We ran SevenNet-l3i5 (machine-learned potential) on cubic CsKAgInBr6 (F-43m) (remark: doubtful: the cell and its end members may not have kept one structure) and found that its excess enthalpy over a mechanical mixture of Fm-3m Cs2AgInBr6 and Fm-3m K2AgInBr6 is 0.549 meV/atom.